First-principles data

freestanding (101)-oriented monoclinic HfO2 (P21/c) thin film with a thickness of 12 cation layers, before adsorption; r2SCAN+rVV10 (remark: not checked against measurements); mean bond length of O bound to 2 cations (at the surface) 1.98 Å; mean Bader charge of O bound to 2 cations (at the surface) -1.26 e; mean bond length of O bound to 3 cations (at the surface) 2.11 Å; mean Bader charge of O bound to 3 cations (at the surface) -1.31 e; mean bond length of O bound to 4 cations (at the surface) 2.18 Å; mean Bader charge of O bound to 4 cations (at the surface) -1.36 e
a free-standing (001) film of 6 cation layers cut from monoclinic (P21/c) ZrO2, bare; r2SCAN+rVV10 (remark: not checked against measurements); mean bond length of O bound to 2 cations (at the surface) 2.04 Å; mean Bader charge of O bound to 2 cations (at the surface) -1.28 e; mean bond length of O bound to 3 cations (at the surface) 2.07 Å; mean Bader charge of O bound to 3 cations (at the surface) -1.29 e; mean bond length of O bound to 4 cations (at the surface) 2.26 Å; mean Bader charge of O bound to 4 cations (at the surface) -1.37 e
unsupported orthorhombic TiO2(001) film (α-PbO2 type, Pbcn, 10 cation layers), indexing cell: 4.5 × 5.5 × 4.9 Å, adsorbates: none; r2SCAN+rVV10 (remark: not checked against measurements); mean bond length of O bound to 2 cations (at the surface) 1.84 Å; mean Bader charge of O bound to 2 cations (at the surface) -1.09 e; mean bond length of O bound to 3 cations (at the surface) 2.02 Å; mean Bader charge of O bound to 3 cations (at the surface) -1.22 e
free-standing (011) slab of polar orthorhombic (Pca21) Hf0.5Zr0.5O2 with 8 cation layers, polar axis c, Hf and Zr in alternate planes, at +3% biaxial strain, with 1 × (OH⁻ added on the positive face and H⁺ added on the negative face) per 40 Å² cell; r2SCAN+rVV10 (remark: not checked against measurements); mean bond length of O bound to 2 cations (at the polarization's positive face) 2.00 Å; mean Bader charge of O bound to 2 cations (at the polarization's positive face) -1.25 e; mean bond length of O bound to 3 cations (at the polarization's positive face) 2.13 Å; mean Bader charge of O bound to 3 cations (at the polarization's positive face) -1.30 e; mean bond length of OH bound to 1 cation (at the polarization's positive face) 1.93 Å; mean Bader charge of OH bound to 1 cation (at the polarization's positive face) -0.63 e